Relaxed structures from a DFT study of these cases:
- tricarbonyl(trimethylenemethane)ruthenium adsorbed on GaN(0001), with OH on three in four of the top Ga atoms and H2O on the rest
- the reaction O-H* + Ru(tmm)(CO)3 → O-Ru(CO)3(tmm·H)* (Ru(tmm)(CO)3 = tricarbonyl(trimethylenemethane)ruthenium) on GaN(0001), with OH on three in four of the top Ga atoms and H2O on the rest
- the reaction Ru(tmm)(CO)3 → Ru(tmm)(CO)2* + CO (Ru(tmm)(CO)3 = tricarbonyl(trimethylenemethane)ruthenium) on GaN(0001), with OH on three in four of the top Ga atoms and H2O on the rest

They can include metastable forms and reference structures, such as a clean host or a free molecule. Learned potentials proposed many of the starting structures, and made any amorphous part.

A slab (Ga48H24N48O12), relaxed in r2SCAN+rVV10 with the first 57 atoms held:
132
Lattice="11.0056 0 0 -5.5028 9.5311 0 0 0 32.5" pbc="T T F"
H 1.828 0.011 6
H -0.904 1.588 6.001
H 1.827 3.166 6.001
H 7.331 3.188 6
H 4.599 4.765 6.001
H 7.33 6.343 6
H 1.828 6.365 6.001
H -0.904 7.942 6.001
H 1.828 9.52 6.001
N 7.339 0.003 7.021
N 4.586 1.588 6.954
N 10.085 1.588 7.021
N 1.836 3.18 7.021
N 7.339 3.174 7.02
N -0.917 4.766 6.954
N 4.582 4.765 7.021
N -3.667 6.357 7.02
N 1.836 6.351 7.021
N -0.921 7.942 7.021
N 4.586 7.942 6.954
N -3.667 9.528 7.02
Ga 3.708 0.068 7.604
Ga 0.917 1.588 7.64
Ga 6.341 1.589 7.604
Ga 3.708 3.109 7.604
Ga -1.795 3.245 7.604
Ga 0.839 4.766 7.604
Ga 6.42 4.765 7.64
Ga -1.795 6.286 7.604
Ga 3.708 6.422 7.604
Ga 0.917 7.942 7.64
Ga 6.342 7.943 7.604
Ga 3.708 9.463 7.604
N 3.668 0 9.56
N 9.171 0 9.56
N 0.917 1.588 9.56
N 6.42 1.588 9.56
N -1.834 3.177 9.56
N 3.668 3.177 9.56
N 0.917 4.766 9.56
N 6.42 4.766 9.56
N -1.834 6.354 9.56
N 3.668 6.354 9.56
N -4.586 7.943 9.56
N 0.917 7.943 9.56
Ga 1.834 0 10.198
Ga 7.337 0 10.198
Ga -0.917 1.588 10.198
Ga 4.586 1.588 10.198
Ga 1.834 3.177 10.198
Ga 7.337 3.177 10.198
Ga -0.917 4.766 10.198
Ga 4.586 4.766 10.198
Ga -3.668 6.354 10.198
Ga 1.834 6.354 10.198
Ga -0.917 7.943 10.198
Ga 4.586 7.943 10.198
N -0.911 1.599 12.135
N 1.837 3.17 12.14
N 7.337 3.169 12.149
N -0.923 4.774 12.143
N 4.59 4.768 12.137
N 7.338 6.347 12.141
N 1.831 6.35 12.129
N -0.919 7.94 12.143
N 4.585 7.956 12.133
N -3.666 9.524 12.135
N 7.33 0.004 12.15
N 4.587 1.586 12.157
Ga 9.176 0.017 12.777
Ga 0.921 1.575 12.782
Ga 6.415 1.592 12.819
Ga -1.829 3.185 12.8
Ga 3.673 3.18 12.781
Ga 0.91 4.762 12.775
Ga 6.426 4.76 12.79
Ga -1.839 6.358 12.813
Ga 3.668 6.368 12.762
Ga 0.915 7.932 12.778
Ga 6.418 7.936 12.785
Ga -1.838 9.524 12.803
N 9.176 0.037 14.721
N 0.932 1.571 14.714
N -1.823 3.192 14.737
N 3.676 3.197 14.741
N 6.416 4.748 14.726
N 0.914 4.752 14.712
N 3.672 6.38 14.69
N 0.929 7.919 14.713
N 6.406 7.929 14.717
N -1.842 9.517 14.747
N 6.409 1.583 14.808
N -1.849 6.364 14.77
Ga 1.827 3.17 15.287
Ga 4.59 4.797 15.289
Ga 1.845 9.508 15.291
Ga -0.9 1.618 15.38
Ga 4.552 1.583 15.4
Ga 7.355 3.194 15.42
Ga -0.917 4.774 15.411
Ga 1.849 6.328 15.351
Ga 7.309 6.352 15.395
Ga -0.905 7.941 15.391
Ga 4.585 7.964 15.352
Ga -3.685 9.508 15.396
O 4.157 1.673 17.206
O -0.771 1.87 17.203
O 1.971 2.929 17.204
O 7.444 3.489 17.215
O -0.653 5.039 17.207
O 4.476 5.061 17.207
O 2.094 6.117 17.167
O 6.979 6.356 17.21
O -0.618 8.145 17.209
O 4.296 8.077 17.176
O 1.926 9.213 17.218
O -3.974 9.456 17.213
H 2.831 2.343 17.359
H 3.588 5.534 17.384
H 2.785 8.717 17.422
H 1.169 2.451 17.502
H 1.336 5.623 17.522
H 5.234 5.646 17.461
H 1.126 8.672 17.459
H 4.168 0.794 17.609
H -0.476 1.051 17.622
H 7.364 5.54 17.575
H 5.112 8.354 17.612
H -3.654 8.616 17.573
H 7.968 2.816 17.666
H -1.027 4.317 17.725
H -0.761 7.296 17.653

A slab (C7Ga48H30N48O15Ru), relaxed in r2SCAN+rVV10 with the first 57 atoms held:
149
Lattice="11.0056 0 0 -5.5028 9.5311 0 0 0 32.5" pbc="T T F"
H 1.828 0.011 6
H -0.904 1.588 6.001
H 1.827 3.166 6.001
H 7.331 3.188 6
H 4.599 4.765 6.001
H 7.33 6.343 6
H 1.828 6.365 6.001
H -0.904 7.942 6.001
H 1.828 9.52 6.001
N 7.339 0.003 7.021
N 4.586 1.588 6.954
N 10.085 1.588 7.021
N 1.836 3.18 7.021
N 7.339 3.174 7.02
N -0.917 4.766 6.954
N 4.582 4.765 7.021
N -3.667 6.357 7.02
N 1.836 6.351 7.021
N -0.921 7.942 7.021
N 4.586 7.942 6.954
N -3.667 9.528 7.02
Ga 3.708 0.068 7.604
Ga 0.917 1.588 7.64
Ga 6.341 1.589 7.604
Ga 3.708 3.109 7.604
Ga -1.795 3.245 7.604
Ga 0.839 4.766 7.604
Ga 6.42 4.765 7.64
Ga -1.795 6.286 7.604
Ga 3.708 6.422 7.604
Ga 0.917 7.942 7.64
Ga 6.342 7.943 7.604
Ga 3.708 9.463 7.604
N 3.668 0 9.56
N 9.171 0 9.56
N 0.917 1.588 9.56
N 6.42 1.588 9.56
N -1.834 3.177 9.56
N 3.668 3.177 9.56
N 0.917 4.766 9.56
N 6.42 4.766 9.56
N -1.834 6.354 9.56
N 3.668 6.354 9.56
N -4.586 7.943 9.56
N 0.917 7.943 9.56
Ga 1.834 0 10.198
Ga 7.337 0 10.198
Ga -0.917 1.588 10.198
Ga 4.586 1.588 10.198
Ga 1.834 3.177 10.198
Ga 7.337 3.177 10.198
Ga -0.917 4.766 10.198
Ga 4.586 4.766 10.198
Ga -3.668 6.354 10.198
Ga 1.834 6.354 10.198
Ga -0.917 7.943 10.198
Ga 4.586 7.943 10.198
N 7.33 -0.001 12.149
N -0.913 1.606 12.141
N 4.589 1.593 12.146
N 1.836 3.171 12.142
N 7.34 3.169 12.146
N 4.6 4.771 12.15
N 1.831 6.348 12.134
N 7.332 6.337 12.147
N -0.914 7.937 12.139
N 4.576 7.961 12.127
N -3.665 9.525 12.123
N -0.925 4.771 12.151
Ga 9.172 0.022 12.787
Ga 0.922 1.571 12.776
Ga 6.419 1.591 12.809
Ga -1.839 3.187 12.816
Ga 3.673 3.182 12.776
Ga 6.436 4.743 12.813
Ga 0.91 4.762 12.783
Ga -1.84 6.361 12.807
Ga 3.668 6.374 12.765
Ga 0.918 7.932 12.793
Ga 6.411 7.94 12.762
Ga -1.833 9.527 12.778
N 9.175 0.053 14.726
N 0.944 1.553 14.709
N 3.674 3.201 14.738
N 0.912 4.745 14.728
N 3.675 6.389 14.692
N 0.927 7.911 14.734
N 6.4 7.938 14.676
N -1.829 9.528 14.706
N 6.408 1.588 14.766
N -1.845 3.201 14.771
N 6.438 4.71 14.786
N -1.857 6.376 14.762
Ga 1.833 3.159 15.286
Ga 4.584 4.801 15.281
Ga 1.834 9.515 15.342
Ga -0.883 1.621 15.373
Ga 4.566 1.584 15.364
Ga -0.923 4.793 15.406
Ga 1.853 6.328 15.368
Ga 7.3 6.362 15.352
Ga -0.907 7.956 15.384
Ga 4.586 7.979 15.361
Ga -3.654 9.485 15.36
Ga 7.353 3.132 15.486
O 6.864 6.322 17.148
O 7.256 0.017 17.185
O 4.27 1.687 17.186
O -0.497 1.98 17.16
O 1.908 2.903 17.207
O -0.798 4.89 17.235
O 4.56 5.133 17.18
O 2.135 6.11 17.179
O -0.904 8.065 17.225
O 4.428 8.119 17.179
O -3.718 9.199 17.184
H 5.359 5.74 17.341
H 7.393 1.743 17.408
H 2.71 2.334 17.41
H 1.029 2.425 17.395
O 7.513 2.729 17.372
H 3.68 5.6 17.378
H -1.057 2.71 17.466
H -0.991 5.798 17.516
H -4.057 7.238 17.469
H -0.002 8.285 17.509
H 5.195 8.597 17.525
H 2.533 9.047 17.481
H -2.821 9.059 17.522
H 4.48 0.835 17.592
H 1.433 5.562 17.559
H 9.536 0.784 18.556
C 7.955 5.162 19.149
C 5.268 3.486 19.253
H 2.935 9.137 19.348
O -2.52 6.143 19.39
C 9.099 0.454 19.497
Ru 7.202 3.4 19.48
O 4.156 3.502 19.497
H -0.908 2.857 19.92
H 9.936 0.119 20.119
H 6.559 0.551 20.269
C 8.439 1.554 20.256
C 9.149 2.767 20.441
C 7.088 1.42 20.644
C 6.852 4.084 21.143
H -1.891 3.299 21.384
H 6.729 1.783 21.598
O 6.616 4.535 22.169

A slab (Ga48H24N48O12), relaxed in r2SCAN+rVV10 with the first 57 atoms held:
132
Lattice="11.0056 0 0 -5.5028 9.5311 0 0 0 32.5" pbc="T T F"
H 1.828 0.011 6
H -0.904 1.588 6.001
H 1.827 3.166 6.001
H 7.331 3.188 6
H 4.599 4.765 6.001
H 7.33 6.343 6
H 1.828 6.365 6.001
H -0.904 7.942 6.001
H 1.828 9.52 6.001
N 7.339 0.003 7.021
N 4.586 1.588 6.954
N 10.085 1.588 7.021
N 1.836 3.18 7.021
N 7.339 3.174 7.02
N -0.917 4.766 6.954
N 4.582 4.765 7.021
N -3.667 6.357 7.02
N 1.836 6.351 7.021
N -0.921 7.942 7.021
N 4.586 7.942 6.954
N -3.667 9.528 7.02
Ga 3.708 0.068 7.604
Ga 0.917 1.588 7.64
Ga 6.341 1.589 7.604
Ga 3.708 3.109 7.604
Ga -1.795 3.245 7.604
Ga 0.839 4.766 7.604
Ga 6.42 4.765 7.64
Ga -1.795 6.286 7.604
Ga 3.708 6.422 7.604
Ga 0.917 7.942 7.64
Ga 6.342 7.943 7.604
Ga 3.708 9.463 7.604
N 3.668 0 9.56
N 9.171 0 9.56
N 0.917 1.588 9.56
N 6.42 1.588 9.56
N -1.834 3.177 9.56
N 3.668 3.177 9.56
N 0.917 4.766 9.56
N 6.42 4.766 9.56
N -1.834 6.354 9.56
N 3.668 6.354 9.56
N -4.586 7.943 9.56
N 0.917 7.943 9.56
Ga 1.834 0 10.198
Ga 7.337 0 10.198
Ga -0.917 1.588 10.198
Ga 4.586 1.588 10.198
Ga 1.834 3.177 10.198
Ga 7.337 3.177 10.198
Ga -0.917 4.766 10.198
Ga 4.586 4.766 10.198
Ga -3.668 6.354 10.198
Ga 1.834 6.354 10.198
Ga -0.917 7.943 10.198
Ga 4.586 7.943 10.198
N -0.913 1.602 12.132
N 1.836 3.172 12.143
N 7.336 3.163 12.144
N -0.916 4.774 12.142
N 4.586 4.769 12.142
N 7.339 6.341 12.133
N 1.828 6.356 12.142
N -0.913 7.942 12.145
N 4.585 7.955 12.135
N -3.667 9.526 12.131
N 1.824 9.527 12.149
N 4.589 1.591 12.153
Ga 9.168 0.021 12.771
Ga 0.918 1.576 12.779
Ga 6.418 1.582 12.824
Ga -1.832 3.19 12.792
Ga 3.671 3.178 12.785
Ga 0.913 4.764 12.788
Ga 6.427 4.753 12.782
Ga -1.837 6.358 12.803
Ga 3.664 6.368 12.764
Ga -4.579 7.931 12.768
Ga 0.914 7.938 12.817
Ga -1.836 9.528 12.791
N 9.179 0.04 14.706
N 0.929 1.567 14.712
N -1.831 3.203 14.727
N 6.42 4.735 14.716
N 0.921 4.753 14.735
N -1.851 6.36 14.746
N 3.676 6.387 14.709
N 6.424 7.919 14.7
N -1.845 9.53 14.725
N 6.412 1.569 14.797
N 3.671 3.198 14.752
N 0.917 7.922 14.769
Ga 1.824 3.162 15.305
Ga 4.598 4.792 15.284
Ga 4.598 7.981 15.265
Ga -0.902 1.624 15.364
Ga 4.561 1.578 15.393
Ga 7.355 3.165 15.401
Ga -0.919 4.78 15.403
Ga 1.848 6.335 15.389
Ga 7.321 6.337 15.381
Ga -0.935 7.946 15.399
Ga -3.671 9.508 15.372
Ga 1.857 9.506 15.404
O 4.229 1.659 17.211
O -0.641 1.811 17.172
O 1.904 2.855 17.224
O 7.609 3.285 17.219
O -0.725 5.095 17.201
O 4.602 5.071 17.2
O 2.19 6.102 17.187
O 6.973 6.238 17.199
O -1.015 8.171 17.217
O 4.664 8.232 17.187
O -3.961 9.375 17.194
O 2.246 9.372 17.202
H 2.745 2.303 17.4
H 3.73 5.531 17.422
H 5.417 5.64 17.394
H 3.838 8.75 17.424
H 5.52 8.746 17.385
H 1.087 2.351 17.479
H 7.428 5.451 17.539
H 4.283 0.766 17.587
H 9.533 2.071 17.595
H 1.442 5.655 17.61
H -0.971 7.304 17.646
H -3.327 8.746 17.569
H 6.911 2.85 17.722
H -1.151 4.415 17.734
H 1.57 8.878 17.681

A slab (C6Ga48H30N48O14Ru), relaxed in r2SCAN+rVV10 with the first 57 atoms held:
147
Lattice="11.0056 0 0 -5.5028 9.5311 0 0 0 32.5" pbc="T T F"
H 1.828 0.011 6
H -0.904 1.588 6.001
H 1.827 3.166 6.001
H 7.331 3.188 6
H 4.599 4.765 6.001
H 7.33 6.343 6
H 1.828 6.365 6.001
H -0.904 7.942 6.001
H 1.828 9.52 6.001
N 7.339 0.003 7.021
N 4.586 1.588 6.954
N 10.085 1.588 7.021
N 1.836 3.18 7.021
N 7.339 3.174 7.02
N -0.917 4.766 6.954
N 4.582 4.765 7.021
N -3.667 6.357 7.02
N 1.836 6.351 7.021
N -0.921 7.942 7.021
N 4.586 7.942 6.954
N -3.667 9.528 7.02
Ga 3.708 0.068 7.604
Ga 0.917 1.588 7.64
Ga 6.341 1.589 7.604
Ga 3.708 3.109 7.604
Ga -1.795 3.245 7.604
Ga 0.839 4.766 7.604
Ga 6.42 4.765 7.64
Ga -1.795 6.286 7.604
Ga 3.708 6.422 7.604
Ga 0.917 7.942 7.64
Ga 6.342 7.943 7.604
Ga 3.708 9.463 7.604
N 3.668 0 9.56
N 9.171 0 9.56
N 0.917 1.588 9.56
N 6.42 1.588 9.56
N -1.834 3.177 9.56
N 3.668 3.177 9.56
N 0.917 4.766 9.56
N 6.42 4.766 9.56
N -1.834 6.354 9.56
N 3.668 6.354 9.56
N -4.586 7.943 9.56
N 0.917 7.943 9.56
Ga 1.834 0 10.198
Ga 7.337 0 10.198
Ga -0.917 1.588 10.198
Ga 4.586 1.588 10.198
Ga 1.834 3.177 10.198
Ga 7.337 3.177 10.198
Ga -0.917 4.766 10.198
Ga 4.586 4.766 10.198
Ga -3.668 6.354 10.198
Ga 1.834 6.354 10.198
Ga -0.917 7.943 10.198
Ga 4.586 7.943 10.198
N -0.914 1.604 12.136
N 4.585 1.59 12.149
N 1.838 3.171 12.141
N 7.335 3.165 12.144
N -0.917 4.772 12.144
N 4.591 4.77 12.145
N 7.338 6.339 12.136
N 1.829 6.356 12.139
N -0.912 7.942 12.142
N 4.584 7.957 12.135
N -3.668 9.526 12.13
N 1.825 9.527 12.149
Ga 9.169 0.023 12.775
Ga 0.918 1.577 12.78
Ga 6.413 1.583 12.815
Ga -1.836 3.19 12.797
Ga 3.672 3.178 12.784
Ga 0.917 4.762 12.784
Ga 6.431 4.751 12.794
Ga -1.835 6.36 12.8
Ga 3.665 6.37 12.763
Ga -4.58 7.932 12.767
Ga 0.913 7.937 12.813
Ga -1.837 9.527 12.791
N 9.177 0.045 14.717
N 0.928 1.568 14.712
N -1.844 3.204 14.739
N 3.675 3.199 14.747
N 0.928 4.75 14.727
N 6.429 4.735 14.741
N -1.844 6.363 14.741
N 3.676 6.39 14.705
N 6.422 7.918 14.697
N -1.847 9.526 14.723
N 6.403 1.571 14.775
N 0.916 7.92 14.765
Ga 1.831 3.16 15.308
Ga 4.595 4.794 15.285
Ga 4.597 7.981 15.269
Ga -0.902 1.632 15.374
Ga 4.558 1.577 15.395
Ga 7.338 3.158 15.416
Ga -0.913 4.781 15.387
Ga 1.847 6.333 15.386
Ga 7.335 6.344 15.383
Ga -0.934 7.947 15.407
Ga -3.672 9.508 15.37
Ga 1.844 9.509 15.378
O 4.184 1.636 17.2
O -0.574 1.869 17.166
O 1.925 2.876 17.219
O -0.736 5.146 17.165
O 4.583 5.084 17.182
O 2.205 6.177 17.185
O 6.964 6.312 17.187
O -1.005 8.199 17.219
O 4.705 8.262 17.185
O -3.98 9.37 17.194
O 2.137 9.516 17.205
O 7.425 2.947 17.265
H 7.241 2.006 17.43
H 2.769 2.314 17.392
H 3.724 5.558 17.426
H 5.401 5.619 17.415
H 5.602 8.756 17.359
H 1.102 2.374 17.471
H 3.927 8.797 17.466
H 4.238 0.744 17.579
H 1.454 5.779 17.648
H -3.357 8.733 17.575
H 9.658 2.12 17.69
H -0.89 4.393 17.747
H 7.56 5.752 17.708
H -0.947 7.356 17.692
H 1.5 8.943 17.653
H 8.89 0.983 19.24
H 6.413 0.924 19.335
Ru 7.542 3.546 19.502
C 6.053 4.661 19.739
C -2.246 4.966 19.655
C 8.882 1.767 19.99
O -1.554 5.832 19.982
C 6.457 1.667 20.123
O 5.164 5.316 20.068
H 9.838 2.014 20.434
H 5.534 1.856 20.656
C 7.698 1.918 20.772
C 7.689 3.098 21.601
H 8.618 3.414 22.06
H 6.793 3.324 22.168

A slab (Ga48H24N48O12), relaxed in r2SCAN+rVV10 with the first 57 atoms held:
132
Lattice="11.0056 0 0 -5.5028 9.5311 0 0 0 32.5" pbc="T T F"
H 1.828 0.011 6
H -0.904 1.588 6.001
H 1.827 3.166 6.001
H 7.331 3.188 6
H 4.599 4.765 6.001
H 7.33 6.343 6
H 1.828 6.365 6.001
H -0.904 7.942 6.001
H 1.828 9.52 6.001
N 7.339 0.003 7.021
N 4.586 1.588 6.954
N 10.085 1.588 7.021
N 1.836 3.18 7.021
N 7.339 3.174 7.02
N -0.917 4.766 6.954
N 4.582 4.765 7.021
N -3.667 6.357 7.02
N 1.836 6.351 7.021
N -0.921 7.942 7.021
N 4.586 7.943 6.954
N -3.667 9.528 7.02
Ga 3.708 0.068 7.604
Ga 0.917 1.588 7.64
Ga 6.341 1.589 7.604
Ga 3.708 3.109 7.604
Ga -1.795 3.245 7.604
Ga 0.839 4.766 7.604
Ga 6.42 4.765 7.64
Ga -1.795 6.286 7.604
Ga 3.708 6.422 7.604
Ga 0.917 7.943 7.641
Ga 6.342 7.943 7.604
Ga 3.708 9.463 7.604
N 3.668 0 9.56
N 9.171 0 9.56
N 0.917 1.589 9.56
N 6.42 1.589 9.56
N -1.834 3.177 9.56
N 3.668 3.177 9.56
N 0.917 4.766 9.56
N 6.42 4.766 9.56
N -1.834 6.354 9.56
N 3.668 6.354 9.56
N -4.586 7.943 9.56
N 0.917 7.943 9.56
Ga 1.834 0 10.198
Ga 7.337 0 10.198
Ga -0.917 1.589 10.198
Ga 4.586 1.589 10.198
Ga 1.834 3.177 10.198
Ga 7.337 3.177 10.198
Ga -0.917 4.766 10.198
Ga 4.586 4.766 10.198
Ga -3.669 6.354 10.198
Ga 1.834 6.354 10.198
Ga -0.917 7.943 10.198
Ga 4.586 7.943 10.198
N -0.913 1.602 12.133
N 1.836 3.172 12.144
N 7.335 3.163 12.143
N -0.916 4.775 12.141
N 4.587 4.769 12.142
N 7.34 6.341 12.134
N 1.828 6.355 12.142
N -0.913 7.942 12.145
N 4.585 7.955 12.136
N -3.668 9.526 12.132
N 1.825 9.526 12.149
N 4.588 1.59 12.153
Ga 9.168 0.022 12.772
Ga 0.917 1.576 12.78
Ga 6.418 1.581 12.821
Ga -1.833 3.191 12.791
Ga 3.672 3.178 12.785
Ga 0.914 4.763 12.789
Ga 6.428 4.753 12.783
Ga -1.836 6.358 12.802
Ga 3.664 6.368 12.765
Ga -4.579 7.931 12.769
Ga 0.914 7.938 12.816
Ga -1.836 9.528 12.791
N 9.18 0.041 14.706
N 0.927 1.568 14.714
N -1.834 3.205 14.724
N 6.422 4.736 14.716
N 0.921 4.751 14.738
N -1.849 6.361 14.746
N 3.676 6.387 14.709
N 6.424 7.918 14.702
N -1.846 9.53 14.725
N 6.411 1.565 14.79
N 3.673 3.198 14.752
N 0.917 7.921 14.768
Ga 1.827 3.161 15.304
Ga 4.6 4.793 15.283
Ga 4.597 7.981 15.266
Ga -0.905 1.628 15.366
Ga 4.564 1.577 15.388
Ga 7.353 3.161 15.402
Ga -0.922 4.78 15.402
Ga 1.848 6.335 15.39
Ga 7.325 6.336 15.381
Ga -0.934 7.947 15.399
Ga -3.673 9.508 15.373
Ga 1.857 9.506 15.402
O 4.24 1.658 17.21
O -0.666 1.852 17.173
O 1.93 2.849 17.225
O 7.584 3.231 17.219
O -0.772 5.11 17.202
O 4.627 5.07 17.199
O 2.201 6.11 17.186
O 6.985 6.25 17.201
O -1.009 8.173 17.216
O 4.655 8.235 17.187
O -3.971 9.39 17.194
O 2.244 9.365 17.2
H 2.783 2.304 17.391
H 3.766 5.538 17.432
H 5.454 5.627 17.391
H 3.821 8.745 17.42
H 5.503 8.756 17.388
H 1.131 2.332 17.493
H 4.287 0.764 17.584
H 9.488 2.074 17.579
H 7.497 5.512 17.567
H 1.447 5.685 17.62
H -3.35 8.752 17.575
H 6.867 2.801 17.699
H -0.971 4.324 17.722
H -0.978 7.308 17.651
H 1.567 8.869 17.677

A slab (C6Ga48H30N48O14Ru), relaxed in r2SCAN+rVV10 with the first 57 atoms held:
147
Lattice="11.0056 0 0 -5.5028 9.5311 0 0 0 32.5" pbc="T T F"
H 1.828 0.011 6
H -0.904 1.588 6.001
H 1.827 3.166 6.001
H 7.331 3.188 6
H 4.599 4.765 6.001
H 7.33 6.343 6
H 1.828 6.365 6.001
H -0.904 7.942 6.001
H 1.828 9.52 6.001
N 7.339 0.003 7.021
N 4.586 1.588 6.954
N 10.085 1.588 7.021
N 1.836 3.18 7.021
N 7.339 3.174 7.02
N -0.917 4.766 6.954
N 4.582 4.765 7.021
N -3.667 6.357 7.02
N 1.836 6.351 7.021
N -0.921 7.942 7.021
N 4.586 7.943 6.954
N -3.667 9.528 7.02
Ga 3.708 0.068 7.604
Ga 0.917 1.588 7.64
Ga 6.341 1.589 7.604
Ga 3.708 3.109 7.604
Ga -1.795 3.245 7.604
Ga 0.839 4.766 7.604
Ga 6.42 4.765 7.64
Ga -1.795 6.286 7.604
Ga 3.708 6.422 7.604
Ga 0.917 7.943 7.641
Ga 6.342 7.943 7.604
Ga 3.708 9.463 7.604
N 3.668 0 9.56
N 9.171 0 9.56
N 0.917 1.589 9.56
N 6.42 1.589 9.56
N -1.834 3.177 9.56
N 3.668 3.177 9.56
N 0.917 4.766 9.56
N 6.42 4.766 9.56
N -1.834 6.354 9.56
N 3.668 6.354 9.56
N -4.586 7.943 9.56
N 0.917 7.943 9.56
Ga 1.834 0 10.198
Ga 7.337 0 10.198
Ga -0.917 1.589 10.198
Ga 4.586 1.589 10.198
Ga 1.834 3.177 10.198
Ga 7.337 3.177 10.198
Ga -0.917 4.766 10.198
Ga 4.586 4.766 10.198
Ga -3.669 6.354 10.198
Ga 1.834 6.354 10.198
Ga -0.917 7.943 10.198
Ga 4.586 7.943 10.198
N -0.912 1.601 12.132
N 7.336 3.164 12.141
N -0.914 4.772 12.137
N 4.581 4.762 12.15
N 7.335 6.341 12.129
N 1.827 6.355 12.14
N -0.913 7.945 12.143
N 4.585 7.953 12.133
N -3.666 9.527 12.131
N 1.824 9.529 12.148
N 4.59 1.595 12.159
N 1.841 3.173 12.15
Ga 3.669 0.001 12.792
Ga 9.167 0.019 12.768
Ga 0.919 1.577 12.78
Ga 6.421 1.583 12.827
Ga -1.833 3.191 12.785
Ga 3.67 3.172 12.81
Ga 0.914 4.764 12.792
Ga 6.426 4.752 12.78
Ga -1.838 6.356 12.786
Ga 3.663 6.368 12.764
Ga -4.58 7.933 12.765
Ga 0.916 7.938 12.814
N 3.663 0.004 14.726
N 9.177 0.036 14.7
N 0.927 1.568 14.713
N -1.831 3.202 14.717
N 6.421 4.738 14.711
N 0.919 4.753 14.739
N -1.854 6.355 14.72
N 3.672 6.391 14.703
N 6.425 7.921 14.697
N 6.421 1.573 14.798
N 3.67 3.186 14.812
N 0.918 7.922 14.764
Ga -0.911 1.618 15.341
Ga 1.813 3.16 15.332
Ga 4.6 4.806 15.288
Ga 4.599 7.98 15.27
Ga 4.58 1.567 15.427
Ga 7.358 3.171 15.4
Ga -0.925 4.782 15.394
Ga 1.846 6.334 15.396
Ga 7.327 6.341 15.367
Ga -0.937 7.933 15.368
Ga -3.667 9.508 15.37
Ga 1.856 9.504 15.408
O -0.696 1.823 17.166
O 1.575 2.949 17.248
O 7.652 3.317 17.21
O -0.788 5.103 17.193
O 4.697 5.13 17.174
O 2.217 6.132 17.183
O 7.009 6.258 17.193
O -1.046 8.118 17.185
O 4.69 8.24 17.182
O 2.264 9.342 17.198
O -3.969 9.407 17.184
O 4.437 1.358 17.265
H 4.423 0.39 17.42
H 0.653 2.485 17.39
H 5.547 5.678 17.357
H 3.864 8.75 17.432
H 5.547 8.756 17.384
H 7.496 5.495 17.542
H 3.855 5.586 17.463
H 9.492 2.161 17.565
H -1.019 7.252 17.618
H -3.324 8.817 17.6
H 2.258 2.422 17.715
H -1.309 4.482 17.714
H 1.505 5.682 17.657
H 1.643 8.763 17.657
H 6.935 2.981 17.765
H 7.09 1.469 19.109
H 0.23 8.96 19.348
Ru 4.245 1.871 19.483
C 3.808 3.695 19.544
C 2.486 1.304 19.804
O 3.514 4.783 19.795
C 6.489 1.947 19.878
C -0.323 9.454 20.138
O 1.454 0.951 20.179
H 6.859 2.884 20.277
C 5.714 1.104 20.725
H -0.98 8.825 20.725
C 4.782 1.808 21.569
H 5.08 2.765 21.981
H 4.105 1.23 22.188
